DFT results

## Sr3CaMg2As4 in Cm, No. 8
hybrid DFT (HSE06) results
computed minimum direct energy gap: 2.01 eV

## FeW2O6 in P42/mnm, No. 136
hybrid DFT (HSE06) results
computed minimum direct energy gap: 1.46 eV